We ran r2SCAN+rVV10 on La4N [Pm-3m] and found that its elastic modulus c11 is 81.9 GPa, its elastic modulus c12 is 29.9 GPa and its elastic modulus c44 is 28.1 GPa.

When Ac3 Al4 Si6 [P-3m1] is calculated with r²SCAN, the computed band-gap energy is 0.00 eV.

We ran r²SCAN on CsFSA (CsNS2O4F2) [P21/c] and found that its m_e* (2° from c*) is 0.58 m_0, its electron m* (∥ b) is 0.61 m_0 and its electron effective mass at 2° from the a axis is 0.68 m_0.

We ran r²SCAN on BaAu2Al [Pnma] and found that its imaginary part of the interband dielectric function at 3 eV is 6.8 and its imaginary part of the interband dielectric function at 5 eV is 5.3.

When Co6 Ge6 La1 [P6/mmm] is calculated with r²SCAN, the lanthanum 5d occupation number per atom is 2.7, the occupied La 5d band centre relative to E_F is -4.04 eV, the lanthanum 4f occupation number per atom is 0.3, the occupied La 4f band centre relative to E_F is -2.25 eV, the cobalt 3d occupation number per atom is 7.9 and the occupied Co 3d band centre relative to E_F is -1.96 eV.

When C2H8NO2P [P21/c] is calculated with r2SCAN with spin–orbit coupling, the SOC-corrected r2SCAN band gap is 5.69 eV.

When Pb1 Sr1 [Cmcm] is calculated with r²SCAN, the DOS(E_F) is 0.34 per eV per atom.

We ran r²SCAN on As2 Ba1 Pd2 [P21/m] and found that its spectral extent of optical hyperbolicity is 0.00 eV and its mean imaginary part of the interband dielectric function from 800 to 2500 nm is 29.

We ran r²SCAN on Ag1 Al1 Mg1 Sc1 [F-43m] and found that its elastic modulus c11 is 95.7 GPa, its elastic modulus c12 is 65.6 GPa and its elastic modulus c44 is 65.7 GPa.

When Ba1 Ge2 Pt2 [C2/c] is calculated with r²SCAN, the cell volume per atom is 23.3 A^3/atom.

When As3 Hf1 Y2 [I4/mmm] is calculated with r²SCAN, the ρλ along the worst axis is 22.6 ×10⁻¹⁶ Ω m².

We ran r²SCAN on CaPd4Ga8 [I4/mmm] and found that its ρλ along the worst axis is 21.9 ×10⁻¹⁶ Ω m².

We ran r²SCAN on P3 Pd7 [R-3] and found that its elastic modulus c15 is -1.4 GPa.

When Hf1 Sb4 Sc3 [Cmmm] is calculated with r2SCAN+rVV10, the imaginary part of the interband dielectric function at 0.5 eV is 8.9, the imaginary part of the interband dielectric function at 0.75 eV is 11, the imaginary part of the interband dielectric function at 1 eV is 10, the imaginary part of the interband dielectric function at 1.25 eV is 11, the imaginary part of the interband dielectric function at 1.5 eV is 12 and the imaginary part of the interband dielectric function at 2 eV is 14.

We ran r²SCAN on Ag2 Rh1 Sr6 [P21/c] and found that its mean Bader basin volume V_Bader of Sr is 30.5 Å³, its mean Bader basin volume V_Bader of Rh is 47.9 Å³ and its mean Bader basin volume V_Bader of Ag is 57.6 Å³.

We ran r²SCAN on Ag2 Au6 Mg1 [C2/m] and found that its silver 4d occupation number per atom is 9.9, its occupied Ag 4d band centre relative to E_F is -4.55 eV, its gold 5d occupation number per atom is 9.8 and its occupied Au 5d band centre relative to E_F is -4.42 eV.

We ran r2SCAN+rVV10 on LaBiS3 [P21/m] and found that its shortest Bi–S bond length is 2.69 angstrom and its shortest La–S bond length is 2.88 angstrom.

When CaRhF5 [C2/c] is calculated with r2SCAN with spin–orbit coupling, the VB split-off energy is 0.14 eV, the valence-band spin-splitting energy is 0.00 meV, the valence-band spin-splitting coefficient α is 0.00 eV Å, the magnitude of the conduction-band spin splitting is 0.00 meV and the spin-splitting coefficient α for conduction electrons is 0.00 eV Å.

When As2 Eu3 S8 [R-3c] is calculated with r2SCAN+rVV10, the total magnetic moment per atom is 0.00 μ_B/atom.

When Dy1 Pd2 Si1 [Pnma] is calculated with r²SCAN, the dysprosium 5d density of states at the Fermi energy per eV per dysprosium atom is 0.46, the palladium 4d density of states at the Fermi energy per eV per palladium atom is 0.15 and the silicon 3p density of states at the Fermi energy per eV per silicon atom is 0.34.

We ran r²SCAN on Mg1 Na2 S4 Th1 [P2/m] and found that its formation energy from the elements is -1.82 eV/atom.

We ran r²SCAN on ordered Hf0.5Ti0.5Ru [P4/mmm] and found that its DOS at E_F with SOC is 0.19 per eV per atom and its cohesive energy per atom with spin-orbit coupling (SOC) is 6.54 eV/atom.

We ran r²SCAN on Ag2 In1 Sn1 [P4/mmm] and found that its volume-normalized absorption cross section of a small nanosphere in water (400–700 nm) is 12 μm²/μm³ and its volume-normalized absorption cross section of a small nanosphere in water (700–1350 nm) is 2.1 μm²/μm³.

When MoNiP [Pnma] is calculated with r²SCAN, the molybdenum 4d density of states at the Fermi energy per eV per molybdenum atom is 1.34, the nickel 3d density of states at the Fermi energy per eV per nickel atom is 0.52 and the phosphorus 3p density of states at the Fermi energy per eV per phosphorus atom is 0.15.